DFT results

(010) Zn3STe2 surface (Cm, No. 8), 12.6 Å film
functional: HSE06@PBE
E_vac − E_VBM: 5.76 eV

B2 ZrRu, neutral Zr_Ru, 32-atom cell, Zr-rich
functional: PET-OMat-S (machine-learned potential)
defect formation energy: 1.17 eV

ordered Si0.125Ge0.875 (Cm, No. 8), neutral Va_Si, 32-atom cell, Si-rich
functional: PBEsol
remark: doubtful: it includes the strain energy of another functional's geometry
defect formation energy: 2.24 eV

tungsten ruthenium oxide WRuO4 (P-42_1m, No. 113)
functional: AM05
N(E) within ~0.4 eV of EF: 0.300 states/eV per atom

W2NbMoGe2Si6 (Pm, No. 6)
functional: PBEsol
calculated bandgap: 0.00 eV

titanium vanadium silicide TiVSi4 (F222, No. 22), (110) surface, 8.1 Å film
functional: PBEsol
N(E) within ~0.2 eV of EF: 0.650 states/eV per atom

titanium tin sulfide TiSnS4 (Imma, No. 74), (110) surface, 5.1 Å film
functional: SevenNet-0 (machine-learned potential)
E_surf: 0.23 J/m2

Zn5SeTe4 (R3m)
functional: PBEsol
effective mass of electrons: 0.10 mₑ

mitrofanovite Pt3Te4, Cl_Te (site 2 of 2), 1 in 16
functional: PBE+D3(BJ)
unit-cell parameter a: 3.985 angstrom
c-axis lattice parameter: 34.95 angstrom
average distance from the dopant site to its 3 nearest neighbors: 2.689 angstrom
volume change per atom: -0.490 %

titanium chromium oxide TiCrO4 (Pmn2_1, No. 31), (100) surface, 5.8 Å film
functional: r2SCAN
remark: doubtful: it includes the strain energy of another functional's geometry
E_surf: 1.12 J/m2

InBSb2 (P-4m2, No. 115), Ge_In, 1 in 8
functional: r2SCAN
unit-cell parameter a: 4.089 angstrom
c-axis lattice parameter: 6.155 angstrom
average distance from the dopant site to its 4 nearest neighbors: 2.670 angstrom
volume change per atom: -0.859 %

(100) ordered GaP0.6As0.4 surface (I-4m2, No. 119), 7.9 Å film
functional: PBE+D4
EA: 4.03 eV